Calculated properties

Within HSE, MgMnZrS4 (Imma, No. 74) is found to have a computed electronic band gap of 1.03 eV. PS2 (P21) was studied in HSE, where its computed electronic band gap equals 2.37 eV. Within HSE, Rb3Tb2DyO6 (C2/m) (remark: 4f levels left out) is found to have a computed electronic band gap of 5.05 eV. Within HSE, LaNiRhP2 (P4/nmm, No. 129) is found to have a computed electronic band gap of 0.00 eV. Ba3PtP (P21/c, No. 14) was studied in r2SCAN+rVV10, where its computed electronic band gap equals 0.00 eV. SrCaSn2 (P4/mmm) was studied in r²SCAN, where its computed electronic band gap equals 0.00 eV. BaCo2(PO4)2 (P21/c, No. 14) was studied in HSE, where its computed electronic band gap equals 5.00 eV. Within HSE, Cs3KCl4 (Cmmm, No. 65) is found to have a computed electronic band gap of 6.13 eV. Within r²SCAN, LiTlPu2S4 (Cmcm, No. 63) is found to have a computed electronic band gap of 0.67 eV. aluminium arsenate (AlAsO4) (Cmcm, No. 63) was studied in HSE, where its computed electronic band gap equals 5.09 eV. AgB3O5 (Pna21) was studied in GW (G0W0@r2SCAN), where its computed electronic band gap equals 4.71 eV. CsKTeF6 (P3, No. 143) was studied in HSE, where its computed electronic band gap equals 6.20 eV. Within HSE, Fr3NbF8 (I-42m, No. 121) is found to have a computed electronic band gap of 6.11 eV. Ge2Te3 (P-31m, No. 162) was studied in HSE, where its computed electronic band gap equals 0.00 eV. KLaNb6Cl18 (R3, No. 146) was studied in r2SCAN+rVV10, where its computed electronic band gap equals 1.20 eV. Zr6Co23 (Fm-3m, No. 225) was studied in r²SCAN, where its computed electronic band gap equals 0.00 eV.